First-principles data

HCOO on the (0001) surface of ruthenium precovered with 2.9 CH2CHCH2 species per nm², 1.02 nm² cell | rev-vdW-DF2 | net charge of the adsorbed species by Bader analysis: -0.65 e | ΔΦ_ads: -0.03 eV | highest harmonic wavenumber of the adsorbate: 2920 cm-1
MoH2(EtCp)2 adsorbed on Mo(110) precovered with 1.7 (EtCp) per nm², 1.75 nm² cell | rev-vdW-DF2 (remark: an adsorbate's ring lies on the surface, and has nearly left its metal) | net charge of the adsorbed species by Bader analysis: -1.72 e | ΔΦ_ads: -0.25 eV | highest harmonic wavenumber of the adsorbate: 3172 cm-1
NH2 on Ir(211) precovered with C5HF6O2 (hfac) at 1.6 per nm², 1.82 nm² cell, hfac: hexafluoroacetylacetonate | rev-vdW-DF2 | net charge of the adsorbed species by Bader analysis: -0.19 e | ΔΦ_ads: -0.19 eV | highest harmonic wavenumber of the adsorbate: 3442 cm-1
Co(CO)2* on CoSi2(111) (Si-terminated) with 2.7 Co per nm² pre-adsorbed, 1.12 nm² cell | rev-vdW-DF2 (remark: the program warned about an electronic state) | net charge of the adsorbed species by Bader analysis: -0.29 e | ΔΦ_ads: 0.66 eV | highest harmonic wavenumber of the adsorbate: 1995 cm-1
cyclo[CH2CHCHCHCHCH] adsorbed on Rh(100) | rev-vdW-DF2 | net charge of the adsorbed species by Bader analysis: -0.16 e | work function change upon adsorption at one adsorbate per 1.16 nm²: -0.79 eV | highest harmonic wavenumber of the adsorbate: 3084 cm-1
aniline adsorbed on bare Ge(111), with adatoms and rest atoms (2×2), coverage 0.60 per nm², intact | r²SCAN+rVV10 (remark: a bond of the surface opens) | net charge of the adsorbed species by Bader partitioning: 0.11 e | shift in the local vacuum level above the surface upon adsorption: -0.53 eV